DFT results

## chlorine monofluoride (ClF) [P21/c, no. 14]
r2SCAN+rVV10 shifted to the HSE06 gap results
static refractive index n(0): 1.84
ion-clamped dielectric constant: 3.39
RI at 589 nm: 1.90
long-wavelength Δn: 0.575
birefringence value (Δn) at λ = 589 nm: 0.640
Vd: 21